First-principles data

[HSE06@PBE] Ga2Se3 (gallium selenide) (space group P6_122), (0001) surface plane, slab thickness = 6.4 Å: ionization potential = 6.24 eV